Simulation summary

formula, space group, method, remark, highest phonon wavenumber at q = 0 (without LO–TO splitting) [cm⁻¹]
Cu2Rh7Sr3, R-3m, PBEsol, without LO-TO splitting, 272